Computed values

Compound & System & Method & Remark & Result \\
\hline
Ga vacancy near the Al$_{2}$O$_{3}$/As-terminated In$_{0.5}$Ga$_{0.5}$As(001) interface & 8.4 Å into In$_{0.5}$Ga$_{0.5}$As from interface 2, lower As-terminated (001) In$_{0.5}$Ga$_{0.5}$As against Al$_{2}$O$_{3}$, site bonded to 4 As & HSE06 hybrid DFT & one site in one model; one charge is only metastable; this method missed its lab check & thermodynamic charge transition level ε(-2/-3) referenced to the In$_{0.5}$Ga$_{0.5}$As valence band maximum 0.56 eV; depth of the (-2/-3) level below the In$_{0.5}$Ga$_{0.5}$As conduction band minimum -0.04 eV; (-2/-3) charge transition level above the a-Al$_{2}$O$_{3}$ VBM 4.15 eV; thermodynamic transition level (-2/-3), energy below the conduction band minimum of amorphous Al$_{2}$O$_{3}$ 1.29 eV \\
single indium vacancy near the interface of fully strained In$_{0.5}$Ga$_{0.5}$As on (001)-oriented InP & 2.2 Å deep in In$_{0.5}$Ga$_{0.5}$As, measured from interface 1, 4-fold coordinated by As & r2SCAN meta-GGA & one site in one model; one charge is only metastable; the defect moves or rebonds away from this site; not converged with the cell's size; a broken-symmetry spin state; the same calculation in HSE06 missed its lab check & thermodynamic charge transition level ε(0/-1) referenced to the In$_{0.5}$Ga$_{0.5}$As valence band maximum 0.22 eV \\
single arsenic vacancy near the interface of fully strained In$_{0.5}$Al$_{0.5}$As on (001)-oriented In$_{0.5}$Ga$_{0.5}$As & at a depth of 2.2 Å in the In$_{0.5}$Al$_{0.5}$As from interface 1, with 2 Al + 2 In as nearest neighbors & HISS & one site in one model; one charge is only metastable; the defect moves or rebonds away from this site; not converged with the cell's size; the same calculation in HSE06 missed its lab check & thermodynamic charge transition level ε(-1/-3) referenced to the In$_{0.5}$Ga$_{0.5}$As valence band maximum 1.37 eV \\